{"formula": "GaNi₄Ca₄", "sg": "C2/m", "xc": "DFT (r2SCAN)", "dNN(Ni–Ni) [Å]": 2.30, "Ni–Ga nearest-neighbor distance [Å]": 2.43, "Ca–Ni nearest-neighbor distance [Å]": 2.84}
{"formula": "TlHF₂", "sg": "I4/mcm", "xc": "DFT (r2SCAN)", "H–F nearest-neighbor distance [Å]": 1.14, "Tl–F nearest-neighbor distance [Å]": 2.89}
{"formula": "Hf2PS", "sg": "R3m", "xc": "DFT (r2SCAN)", "Hf–P nearest-neighbor distance [Å]": 2.55, "Hf–S nearest-neighbor distance [Å]": 2.64}
{"formula": "Cs4Rb2BiSb", "sg": "P-6m2", "xc": "r2SCAN+rVV10", "Rb–Bi nearest-neighbor distance [Å]": 3.70, "Rb–Sb nearest-neighbor distance [Å]": 3.70, "dNN(Cs–Cs) [Å]": 3.88, "Cs–Sb nearest-neighbor distance [Å]": 3.93}